formula, space group, case, theory, mean distance to the nearest neighbour [Å], distance between the film's outermost nuclei [Å], shortest distance between two atoms [Å]
InSn3 intermetallic, I4/mmm, "(100) surface, 9.3 Å thin film", DFT-PBEsol, 3.209, 7.496, 3.186
Sc4PdAg3 intermetallic, P4/mmm, "(110) surface, 4.7 Å thin film", DFT-r2SCAN, 2.731, 2.405, 2.642
Lu1 Po2 Tl1, R-3m, "(11-20) surface, 4.4 Å thin film", DFT-HSE06, 3.102, 2.759, 3.000
PtPd2Ni4 intermetallic, R3m, "(11-20) surface, 6.6 Å thin film", DFT-r2SCAN, 2.488, 5.391, 2.341
Ti2Co intermetallic, I4/mmm, "(100) surface, 11.8 Å thin film", DFT-PBEsol, 2.488, 10.24, 2.398
niobium tungsten silicide Nb4WSi3, I4/mcm, "(101) surface, 6.7 Å thin film", DFT-r2SCAN, 2.581, 5.577, 2.528
TaCu2Zn3 intermetallic, P4/mmm, "(110) surface, 8.0 Å thin film", DFT-r2SCAN, 2.537, 6.135, 2.483
manganese nitride MnN, I4/m, "(100) surface, 11.1 Å thin film", DFT-PBEsol, 1.793, 9.645, 1.764